DFT results

Compound	Space group	Case	Method	Remark	Result
a-Al<sub>2</sub>O<sub>3</sub> (7.2 OH/nm²)	-	reaction O-H* + MoO2Cl2 → O-MoO2Cl* + HCl at a full inhibitor layer of butyl(dimethylamino)dimethylsilane (bound by SiMe2(nBu)(NMe2) + H* → SiC6H15* + C2H7N; 2.7 per nm²), less one molecule per cell,, 1.11 nm² supercell, gas pressure 10 Pa	transition-state theory on r2SCAN+rVV10	not checked against measurements; one patch of a glass that a learned potential made; the reference layer relaxed to a lower form; the slab has a lower form; with estimated vibrations	common logarithm of the net per-site reaction rate in s⁻¹ at 250 °C, competition from other reactions ignored 0.9; common logarithm of the net per-site reaction rate in s⁻¹ at 400 °C, competition from other reactions ignored 0.4; common logarithm of the net per-site reaction rate in s⁻¹ at 550 °C, competition from other reactions ignored 0.2
gaseous LuOCl	-	name: chlorooxolutetium	CCSD(T)//ωB97X-D3(BJ)	not checked against measurements	vertical IP 9.30 eV; adiabatic ionization potential 8.78 eV; VEA 1.55 eV; electron affinity E(optimized neutral) − E(optimized anion) 1.72 eV; vertical detachment energy of the anion 1.71 eV
YSi (yttrium monosilicide)	Cmcm	missing yttrium atom	PBEsol + dilute-defect thermodynamics with r2SCAN vibrations	the same calculation in r2SCAN missed its lab check on diffusion in compounds	log10 of the equilibrium defect site fraction (per lattice site) at 400 °C, on-stoichiometry -16.5; log10 of the equilibrium defect concentration per lattice site at 400 °C with 0.2 at.% excess Si -9.2; log10 of the equilibrium defect concentration per lattice site at 400 °C with 0.2 at.% excess Y -30.5
the product complex of the gas-phase protolysis CoCp(CO)2 + HCOOH → Co(HCOO)(CO)2 + CpH	-	singlet	PW6B95-D3(BJ)//ωB97X-D3(BJ)	not checked against measurements	relative enthalpy at 298 K (vs. separated reactants) 61.3 kJ/mol
a-HfO<sub>2</sub> (6.7 OH/nm²)	-	reaction O-H* + HfI4 → O-HfI3* + HI at a full inhibitor layer of acetylacetone (enol) (bound by Hacac + OH* → C5H7O2* + H2O; 3.3 per nm²), less one molecule per cell,, 1.19 nm² supercell, gas pressure 10 Pa	transition-state theory on rev-vdW-DF2//r2SCAN+rVV10	not checked against measurements; one patch of a glass that a learned potential made; the separated products may be too high; with estimated vibrations	Arrhenius-form activation energy for release of the gaseous product from the surface at 250 °C 0.39 eV; log10 k<sub>des</sub> (k<sub>des</sub> in s⁻¹) for the gaseous product at 250 °C 11.7
interstitial H near the interface of amorphous HfO2 on amorphous SiO2	-	2.3 Å into the amorphous SiO2 from interface 2, bonded to 1 O at charge +1, bonded to 1 Si at charge -1	HSE06	one site in one model; not converged with the cell's size; its depth differs with its charge; this method missed its lab check; includes rebonding	ΔQ between the relaxed geometries of charge states +1 and -1 12.1 amu^½ Å
amorphous InGaZnO4 of low density (5.53 g/cm³)	-	In atom (bonded to 5 O at 2.11 to 2.17 Å), defect-free, quenched sample 4	HSE06 on r2SCAN geometries	such values missed their lab check, which had only other elements; a learned potential made the glass	¹¹⁵In C_Q 191 MHz
the reaction RuI3* → RuI2* + I* on Ru/Si-terminated CsCl-type RuSi(110)	-	-	RPBE//rev-vdW-DF2	-	activation energy from the adsorbed reactant 0.12 eV
initially bare GaAs(110), after adsorbing 8.9 HF per nm²	-	1.35 nm² cell	r2SCAN+rVV10	-	q_As from Bader analysis before modification, averaged over surface As that will bond to 1 added H -0.63 e; mean net atomic charge (Bader) after modification, surface As with 1 added H neighbours -0.30 e; mean As–Ga back-bond length before modification, for back bonds that stay intact, surface As bonded to 1 of the added H 2.435 angstrom; average length of the unbroken As–Ga back bonds after surface modification, for surface As atoms with 1 added H attached 2.450 angstrom
H-terminated GaN(0001)-(2×2) with N adatoms	-	neutral Mg atom on Ga's site, in-plane supercell area 1.05 nm²	r2SCAN+rVV10	the dopant has lost some of that site's bonds; the polar slab has an unscreened field	mean length of the Mg atom's bonds to the host (in the top atomic layer (a site that bears an adatom)) 2.02 Å
3C polytype of SiC (F-43m) with antimony substituting for 3.12% of the carbon at a dopant density of 1.5×10²¹ cm⁻³	-	periodically repeated neutral dopants, lattice constants fixed at the undoped r2SCAN values, no SOC	r2SCAN	not checked against measurements	E<sub>V</sub>(doped) − E<sub>V</sub>(undoped) with the host cores aligned 0.402 eV; spectral weight retained by the valence band edge 54 %; antimony character of the valence band edge 26 %; doping-induced conduction band edge shift (aligned at the host cores) -0.117 eV; remaining spectral weight at the bottom of the conduction band 97 %; CBM weight on Sb 4.5 %
GaNi<sub>2</sub>Mg<sub>3</sub>	Fd-3m	r2SCAN-relaxed structure	r2SCAN + Boltzmann transport with a constant mean free path	this method missed its lab check; the bands' parts of the mean Hall coefficient nearly cancel, so unequal scattering could change even its sign	apparent carrier concentration from the magnitude of the mean Hall coefficient at 295 K 7.27 ×10²² cm⁻³; Hall mobility per nm of mean free path at 295 K 0.573 cm2/V·s
GaAs(110) surface without adsorbates	-	reaction In (adatom) + Ga (top layer) → In (top layer) + Ga (adatom) (an adatom's exchange into the top layer), in-plane supercell area 1.35 nm²	RPBE//r2SCAN+rVV10	not checked against measurements	reaction energy 0.55 eV
N(Ga)2(Al) dangling-bond defect near the interfaces of Si<sub>3</sub>N<sub>4</sub> with the polar faces of Al<sub>0.25</sub>Ga<sub>0.75</sub>N	-	1.0 Å into the Al0.25Ga0.75N from interface 2, the N face, (000-1), of Al0.25Ga0.75N against Si3N4, total charge 0, reaction: N-H + H′2 → N-H′ + HH′	HSE06	one path at one site in one model; an end point may not be fully relaxed; not checked against measurements	ΔE<sub>IS</sub> relative to a lone neutral passivated DB and H<sub>2</sub> gas 0.88 eV
Ge<sub>4</sub>Se<sub>3</sub>S	P-1	germanium-site carbon, chemically ordered alloy, 2i site, 3 Se neighbors, mean bond length 2.55 Å	r2SCAN+rVV10	-	number of unpaired electrons in the +2 charge state 0.0; number of unpaired electrons in the +1 charge state 1; number of unpaired electrons in the 0 charge state 0.0; local magnetic moment on the C atom in charge state +1, within its PAW sphere 0.35 μB
t-phase HfO<sub>2</sub> (P42/nmc) with 6.25% Nd (cation-site basis) and 1.56% compensating O vacancies (O-site basis)	-	0 GPa, Hf<sub>30</sub>Nd<sub>2</sub>O<sub>63</sub> quasirandom supercell, single configuration	PBEsol	not checked against measurements; the tetragonal cell is distorted, and is tetragonal only on average; 4f levels left out	calculated electronic band gap (counting any defect levels) 4.25 eV
bare Ge(100) in the p(2×2) buckled-dimer reconstruction	-	C atom (in CH3AlCl; bonded to 3 H and Al) of reacted AlMe2Cl (split into CH3AlCl (on Ge) and CH3 (on Ge)), coverage 0.78 × 10¹⁴ cm⁻²	PBEsol ΔSCF on r2SCAN+rVV10 geometries	its lab check passed, but had no case like this; other products may be lower	C 1s BE (vs. E<sub>vac</sub> of the adsorbate-free surface, one-point calibration to experiment) 287.83 eV
Ru(0001)-(2×2) with 0.25 ML of O in hcp sites	-	surface Ru atom (bonded to 9 Ru, and to O of the adsorbate; 1.1 Å below the adsorbate-free surface's top heavy atom; one of 2 alike) beside adsorbed atomic O, coverage 0.99 × 10¹⁴ cm⁻²	r2SCAN ΔSCF on r2SCAN+rVV10 geometries	a bond of the surface opens	Ru 3d5/2 binding energy (referenced to the Fermi level, calibrated to one measured line) 280.09 eV; ruthenium 3d5/2 core-electron binding energy shift (ΔCEBE) from the same level in the substrate 0.10 eV; Ru 3d5/2 core-level shift excluding final-state screening, relative to the same line of the substrate 0.15 eV; final-state (screening) contribution to the Ru 3d5/2 binding energy shift from the substrate line -0.05 eV
yttrium aluminum garnet (Y<sub>3</sub>Al<sub>5</sub>O<sub>12</sub>)	-	yttrium-site carbon	r2SCAN with HSE06 band edges	this method missed its lab check	q<sub>max</sub> (stable charge states) 1 e
hydroxylated (0001) face of hexagonal La<sub>2</sub>O<sub>3</sub> at an areal OH density of 10.0 nm⁻²	-	reaction OH* + aniline → NHPh* + H2O, in-plane cell area 1.20 nm²	HSE06-D3(BJ)//r2SCAN+rVV10	not checked against measurements; the slab has a lower form; the surface has many forms, and lower ones may exist	reaction energy to the adsorbed products, relative to the separated reactants -0.95 eV; overall reaction energy, separated reactants to separated products 0.39 eV; gaseous product desorption energy 1.35 eV
first transition state in the aqueous cleavage of the Si-H bond of SiH(SiH3)2-H (a cluster model of silicon) by OH⁻	-	1 further explicit water, etchant at 1 mol/L, associative path; at this point: Si-O forms	ωB97M-V/SMD//B3LYP-D4	-	Si-H Wiberg bond order (bond to the leaving group) 0.88; IAO partial charge of the central Si 0.26 e; leaving H atom charge (IAO) -0.20 e; forming-bond Si–O Wiberg index 0.10
CH<sub>3</sub>O adlayer on the Ni/Si-terminated NiSi(111) surface	-	slab cell with a surface area of 1.16 nm²	r2SCAN+rVV10//rev-vdW-DF2	not checked against measurements; the surface itself rearranges; at best metastable in rev-vdW-DF2; may be far too high, as forms that rebuild the surface were set aside	E<sub>f</sub>/adsorbate (mean) at 12.1 per nm², gas references CH<sub>4</sub>, H<sub>2</sub>O and H<sub>2</sub> 0.88 eV
the gas-phase dissociation Ir(acac)(cod)⁺ → Ir(acac) + cod⁺	-	acac: acetylacetonato, cod: 1,5-cyclooctadiene	ωB97M-V//ωB97X-D3(BJ)	not checked against measurements	0 K dissociation energy 6.85 eV
reaction TiCpCl* → Ti(Cp)* + Cl* on Si-terminated TiSi(210) (axes b < c < a)	-	-	rev-vdW-DF2	-	d<sub>TS</sub>(Ti-Cl), breaking bond 3.59 angstrom; ν‡ (magnitude of the imaginary frequency, fixed slab) 53 1/cm; net QTAIM charge on the adsorbate in the transition state 0.06 e; ZPVE correction to the forward barrier height -0.03 eV
Si(100)-(2×1):F with one F per dimer atom	-	etch step (*Si)2SnF2 + HF(g) → (*Si)SnF3 + *SiH (HF breaking the Sn-Si back bond; once the site has reacted with 1 F2; Sn in place of the reacting Si atom), A<sub>cell</sub> = 1.18 nm²	HSE06-D3(BJ)//r2SCAN+rVV10 with a ωB97M-V cluster correction	r2SCAN+rVV10 missed its lab check on barriers	intrinsic activation barrier (referenced to the adsorbed reactants) 1.86 eV; TS energy relative to isolated reactants 1.47 eV; reverse barrier 1.55 eV
CH<sub>3</sub>C adlayer/ε-TaN(10-11) (N-terminated)	-	slab cell with a surface area of 1.12 nm²	r2SCAN+rVV10//rev-vdW-DF2	not checked against measurements	average formation energy per adsorbate with respect to CH<sub>4</sub> and H<sub>2</sub> gases, 0.9 adsorbates/nm² 0.91 eV; average formation energy per adsorbate with respect to CH<sub>4</sub> and H<sub>2</sub> gases, 3.6 adsorbates/nm² 0.94 eV; average formation energy per adsorbate with respect to CH<sub>4</sub> and H<sub>2</sub> gases, 5.4 adsorbates/nm² 1.65 eV; average formation energy per adsorbate with respect to CH<sub>4</sub> and H<sub>2</sub> gases, 6.3 adsorbates/nm² 1.90 eV; average formation energy per adsorbate with respect to CH<sub>4</sub> and H<sub>2</sub> gases, 7.1 adsorbates/nm² 2.07 eV
bare tungsten(110)	-	NH3 adsorbed on a full inhibitor layer of bis(dimethylamino)dimethylsilane (bound by SiMe2(NMe2)2 → SiC4H12N* + C2H6N*; 1.3 per nm²), in-plane cell area 1.48 nm²	r2SCAN+rVV10	this method missed its lab check on layers' densities and losses	adsorption energy for molecular (undissociated) adsorption, negative if favourable -0.53 eV
ZrO<sub>2</sub> (polar orthorhombic Pca2₁) doped with Y on 6.25% of the cation sublattice and charge-balanced by vacancies on 1.56% of O sites	-	(001) film, 0% biaxial strain, one Zr<sub>30</sub>Y<sub>2</sub>O<sub>63</sub> SQS, lowest-barrier unconstrained switching path found, 32 f.u.	HSE06 on r2SCAN+rVV10 geometries	-	calculated electronic band gap (at the transition state) 5.24 eV
electron-impact ion-pair formation from gas-phase CHF<sub>2</sub>CF<sub>2</sub>CHF<sub>2</sub> producing CHF<sub>2</sub>CF<sub>2</sub>⁻ and CHF<sub>2</sub>⁺	-	parent molecule: 1,1,2,2,3,3-hexafluoropropane	PBE0-D3(BJ)//ωB97X-D3(BJ)	not checked against measurements	thermochemical reaction threshold ΔE(0 K) 11.13 eV
amorphous In-Zn-O with In:Zn = 1:3	-	Zn atom (bonded to 5 O; 3.94 Å from the defect) at an O vacancy holding one H (charge +1; as H on metal; the missing O was bonded to 1 In and 3 Zn; nearest metals Zn at 1.9 Å, In at 2.1 Å, Zn at 2.3 Å, Zn at 2.8 Å and Zn at 3.2 Å)	HSE06 on r2SCAN geometries	such values missed their lab check; a learned potential made the glass	C_Q (e²qQ/h) of ⁶⁷Zn 16.1 MHz
β-Si3N4(0001) with 6.0 NH2 and 6.0 NH per nm²	-	reaction N-H* + Ta(NMe2)5 → N-Ta(NMe2)4* + HNMe2 (first ligand exchange), 1.50 nm² cell	ωB97M-V//r2SCAN+rVV10	not checked against measurements; includes a rearrangement after desorption	ΔE<sub>des</sub> of the gaseous product -0.48 eV
excess Cu atom in non-crystalline Hf<sub>2</sub>Si<sub>2</sub>O<sub>5</sub>N<sub>2</sub>	-	charge +2, Fermi level at the gap centre, ⟨lowest-energy site⟩ averaged over the simulation cells	r2SCAN	not checked against measurements; a learned potential made the glass	heat of solution relative to bulk Cu 2.21 eV; solution energy relative to a free Cu atom -1.69 eV